Calculated properties

| crystal | system | functional | remark | result |
|---|---|---|---|---|
| amorphous SiO2 on amorphous InGaZnO4 | O vacancy with added H (charge +2; spin moment 1 μB; 1.4 Å into the amorphous InGaZnO4 from the interface; nearest its centre are H at 0.0 Å, O at 1.0 Å and O at 2.5 Å) in a stack | PBEsol on HSE06 geometries | atoms' shifts narrowly missed their lab check; one small model of the interface; includes a wider rearrangement of the stack; atoms move off their sites; the passivant doesn't stay bonded at the defect | initial-state shift in the 1s binding energy of one oxygen atom caused by the defect centered 1.0 Å away 1.60 eV; initial-state shift in the 1s binding energy of one oxygen atom caused by the defect centered 2.5 Å away 0.22 eV; initial-state shift in the 2p binding energy of one zinc atom caused by the defect centered 2.6 Å away 0.83 eV; defect-induced initial-state In 3d binding-energy shift for one atom 2.6 Å from the defect center (lower-valued of 2 site types at that distance) 0.23 eV; initial-state ΔBE(In 3d) due to the defect (single atom, higher ΔBE of 2 site types 2.6 Å from defect center) 0.31 eV; initial-state shift in the 3d binding energy of one indium atom caused by the defect centered 2.7 Å away 0.69 eV |
| amorphous Al2O3 on amorphous SiO2 | O vacancy (charge +2; 0.6 Å into the amorphous Al2O3 from the interface; nearest its centre are O at 2.5 Å, Al at 2.6 Å and O at 2.7 Å) in a stack | PBEsol on HSE06 geometries | atoms' shifts narrowly missed their lab check; one small model of the interface | initial-state shift in the 1s binding energy of one oxygen atom caused by the defect centered 3.6 Å away 0.87 eV; mean initial-state Al 2p core-level shift (CLS) in binding energy due to the defect for 2 atoms at 3.7 Å from its centre (lower in value of 2 inequivalent sets there) 0.94 eV; initial-state ΔBE(Al 2p) due to the defect (single atom, higher ΔBE of 2 site types 3.7 Å from defect center) 1.05 eV; initial-state shift in the 1s binding energy of one oxygen atom caused by the defect centered 3.8 Å away 0.71 eV |